{"compound": "AgCu₃Mg₄Ba₄", "space_group": "I4mm, #107", "method": "HSE12s", "volume [Å³/atom]": 32.2}
{"compound": "Fe₃V", "space_group": "Pm3̄m, #221", "method": "DFT (r2SCAN)", "remark": "doubtful", "energy of formation [eV/atom]": 0.05}